First-principles data

formula	symmetry	case	theory	remark	top optical phonon [cm⁻¹]
NbNi4Ge3	Pm, No. 6	-	PET-OMat-S (machine-learned potential)	without LO-TO splitting	277
CuTe	-	sheet, +3% biaxial strain in its plane	DFT-PBE	without LO-TO splitting	177